{"compound": "4H-silicon carbide", "space_group": "P6_3mc", "system": "phosphorus–vacancy complex (PSi–VC), quasi-cubic (k) C and Si sites, total magnetic moment 1 μ_B for q = +2 and 0 μ_B for q = +1, metastable configuration for q = +1", "method": "HISS", "remark": "such values missed their lab check", "reorganisation energy λ for q = +2, starting at the q = +1 equilibrium geometry [eV]": 0.50, "electron–phonon coupling strength (Huang–Rhys factor) in charge state +2, from the geometry of charge state +1": 9.3, "1D effective phonon energy ħΩ, charge +2, +2/+1 CCD [meV]": 47, "reorganisation energy λ for q = +1, starting at the q = +2 equilibrium geometry [eV]": 0.48, "electron–phonon coupling strength (Huang–Rhys factor) in charge state +1, from the geometry of charge state +2": 8.9, "1D effective phonon energy ħΩ, charge +1, +2/+1 CCD [meV]": 48}
{"compound": "diamond cubic Si", "space_group": "Fd-3m", "system": "Pt on Si's site", "method": "DD-RSH-CAM", "remark": "not converged with the cell's size; unreliable, as a larger cell changes the relaxation energy greatly", "reorganization energy for electron capture by the q = +1 defect [eV]": 0.22}
{"compound": "antiferrodistortive strontium titanate", "system": "silver incorporated on the titanium sublattice (AgTi), spin magnetic moments of 1 and 2 μB in charge states 0 and -1, respectively", "method": "DFT-HSE06", "remark": "one charge is never the lowest (negative U); depends on the cell's size; may include a distortion of the host itself; such values missed their lab check", "reorganisation energy λ for q = 0, starting at the q = -1 equilibrium geometry [eV]": 0.99, "electron–phonon coupling strength (Huang–Rhys factor) in charge state 0, from the geometry of charge state -1": 21, "1D effective phonon energy ħΩ, charge 0, 0/-1 CCD [meV]": 39, "reorganisation energy λ for q = -1, starting at the q = 0 equilibrium geometry [eV]": 1.15, "electron–phonon coupling strength (Huang–Rhys factor) in charge state -1, from the geometry of charge state 0": 23, "1D effective phonon energy ħΩ, charge -1, 0/-1 CCD [meV]": 43}
{"compound": "monoclinic hafnium oxide", "space_group": "P2_1/c", "system": "iron at an interstitial site (Fe_{i}), spin magnetic moments of 3 and 4 μB in charge states +3 and +2, respectively", "method": "DD-r2SCAN", "remark": "a lower electronic state was found; such values missed their lab check", "reorganisation energy λ for q = +3, starting at the q = +2 equilibrium geometry [eV]": 1.35, "electron–phonon coupling strength (Huang–Rhys factor) in charge state +3, from the geometry of charge state +2": 26, "1D effective phonon energy ħΩ, charge +3, +3/+2 CCD [meV]": 48, "reorganisation energy λ for q = +2, starting at the q = +3 equilibrium geometry [eV]": 1.45, "electron–phonon coupling strength (Huang–Rhys factor) in charge state +2, from the geometry of charge state +3": 30, "1D effective phonon energy ħΩ, charge +2, +3/+2 CCD [meV]": 44}
{"compound": "aluminum nitride", "system": "titanium–hydrogen complex (Ti_{Al}–H_{i}), net spin moment: 0 μB for charge +2, 1 μB for charge +1, metastable defect configuration for charge +1", "method": "HISS", "remark": "one charge is never the lowest (negative U); the pair isn't bound at some charges; such values missed their lab check", "reorganisation energy λ for q = +2, starting at the q = +1 equilibrium geometry [eV]": 0.96, "electron–phonon coupling strength (Huang–Rhys factor) in charge state +2, from the geometry of charge state +1": 12, "1D effective phonon energy ħΩ, charge +2, +2/+1 CCD [meV]": 74, "reorganisation energy λ for q = +1, starting at the q = +2 equilibrium geometry [eV]": 0.97, "electron–phonon coupling strength (Huang–Rhys factor) in charge state +1, from the geometry of charge state +2": 13, "1D effective phonon energy ħΩ, charge +1, +2/+1 CCD [meV]": 69}
{"compound": "C", "space_group": "Fd-3m", "system": "Sn on C's site next to a vacancy of C, net spin 2 μB at charge 0 and 1 μB at charge -1", "method": "DFT-HSE06", "remark": "such values missed their lab check", "reorganisation energy λ for q = 0, starting at the q = -1 equilibrium geometry [eV]": 0.04, "electron–phonon coupling strength (Huang–Rhys factor) in charge state 0, from the geometry of charge state -1": 0.41, "1D effective phonon energy ħΩ, charge 0, 0/-1 CCD [meV]": 102, "reorganisation energy λ for q = -1, starting at the q = 0 equilibrium geometry [eV]": 0.04, "electron–phonon coupling strength (Huang–Rhys factor) in charge state -1, from the geometry of charge state 0": 0.40, "1D effective phonon energy ħΩ, charge -1, 0/-1 CCD [meV]": 102}
{"compound": "corundum (alumina)", "system": "nitrogen incorporated on the oxygen sublattice (NO), spin magnetic moments of 1 and 0 μB in charge states +2 and +1, respectively", "method": "DFT-r2SCAN", "remark": "the spin is unsure; from an extrapolated curve; such values missed their lab check", "reorganisation energy λ for q = +2, starting at the q = +1 equilibrium geometry [eV]": 1.49, "electron–phonon coupling strength (Huang–Rhys factor) in charge state +2, from the geometry of charge state +1": 22}